Task: estimate the hybrid DFT (HSE06) result for trigonal HgZnCoF6 (P-31c, no. 163).
Answer: calculated electronic band gap 2.49 eV

Task: estimate the r²SCAN+U result for La8Cu7O19 (C2/c).
Answer: energy above hull (E_hull) 27 meV atom⁻¹ and ρ_calc 6.95 g/cc

Task: estimate the DFT (r2SCAN) result for MnPt6In (Fm-3m).
Answer: K0 220 GPa

Q: What does DFT (r2SCAN) give for rhombohedral Ba2CaB6O12 (R-3c, no. 167)?
A: The m*_DOS (electrons) is 0.57 m_0, the conduction band effective density of states Nc at 300 K is 1.1e+19 cm⁻³, the E_CB2 − E_CB1 is 0.97 eV, the hole mass is 3.1 m_0, the hole density-of-states effective mass is 9.3 m_0 and the valence band effective density of states Nv at 300 K is 7.1e+20 cm⁻³.

Q: What does r²SCAN+rVV10 give for Y4AgTeSe2 (P2/m)?
A: The per-atom electron population of the occupied Ag(4d) states is 9.7, the DOS-weighted average of E − EF over occupied Ag 4d states is -5.41 eV, the per-atom electron population of the occupied Y(4d) states is 2.2, the DOS-weighted average of E − EF over occupied Y 4d states is -2.87 eV, the per-atom electron population of the occupied Te(5s) states is 1.6 and the DOS-weighted average of E − EF over occupied Te 5s states is -12.69 eV.

Task: estimate the DFT (r2SCAN) result for Sc3TiIn4 (P4/mmm).
Answer: log-log slope of magnetic moment versus volume 0.82 and bulk modulus (K) 77.0 GPa

Q: What does DFT (r2SCAN) give for Sc6Ir7Al16 (Fm-3m)?
A: The Fermi-level DOS including spin-orbit effects is 0.39 per eV per atom and the E_coh (SOC) is 5.30 eV per atom.

Task: estimate the DFT (r2SCAN) result for tetragonal La2Pt4ZnSi3 (P-4m2, no. 115).
Answer: partial DOS of La 5d states at EF per eV and La atom 0.73, partial DOS of La 4f states at EF per eV and La atom 0.077, partial DOS of Pt 5d states at EF per eV and Pt atom 0.30, partial DOS of Zn 3d states at EF per eV and Zn atom 0.012 and partial DOS of Si 3p states at EF per eV and Si atom 0.39

Task: estimate the DFT (r2SCAN) result for SrScIr4 (F-43m).
Answer: Vzz(Sr) 0.00 ×10²¹ V/m² and Vzz(Sc) 0.00 ×10²¹ V/m²

Q: What does r²SCAN+U give for monoclinic calcium chromate(V) (Ca3Cr2O8) (C2, no. 5)?
A: The m*_DOS (electrons) is 9.3 m_0, the conduction band effective density of states Nc at 300 K is 7.1e+20 cm⁻³, the separation between the lowest conduction band and the next one of the same spin is 0.01 eV, the energy separation to the opposite-spin conduction band minimum is 0.92 eV, the hole mass is 8.6 m_0 and the hole density-of-states effective mass is 7.3 m_0.

Task: estimate the r²SCAN+rVV10 result for monoclinic Cs2CrNp2S6 (C2/m, no. 12).
Answer: nearest-neighbour Cr–S distance 2.49 Å, nearest-neighbour Np–S distance 2.73 Å and nearest-neighbour Cs–S distance 3.44 Å

Task: estimate the DFT (r2SCAN) result for Hf4C2AsS (P-6m2).
Answer: E_f -1.29 eV per atom

Task: estimate the r²SCAN+rVV10 result for rhombohedral K4Ac3PuS8 (R-3m, no. 166).
Answer: Pu-site μ_spin magnitude (incl. SOC) 4.61 Bohr magnetons and total spin magnetization with SOC 4.85 μB per formula unit

Task: estimate the DFT (r2SCAN) result for tetragonal ordered Ta0.2Nb0.8Rh (P4/mmm, no. 123).
Answer: per-atom electron population of the occupied Ta(5d) states 3.8, DOS-weighted average of E − EF over occupied Ta 5d states -2.74 eV, per-atom electron population of the occupied Nb(4d) states 4.1, DOS-weighted average of E − EF over occupied Nb 4d states -2.46 eV, per-atom electron population of the occupied Rh(4d) states 8.2 and DOS-weighted average of E − EF over occupied Rh 4d states -3.02 eV

Q: What does DFT (r2SCAN) give for cubic LiZrIrSn (F-43m, no. 216)?
A: The electron band mass is 1.90 m_0.

Q: What does r²SCAN+rVV10 give for monoclinic Cs3LaAc2S6 (C2/m, no. 12)?
A: The average Cs Bader charge is 0.79 e, the average La Bader charge is 1.94 e, the average Ac Bader charge is 2.07 e and the average S Bader charge is -1.41 e.